Compound; System; Functional; Magnetic moment [μB/atom]
spinel MgCr2O4; under 5 GPa pressure; HSE06; 0.86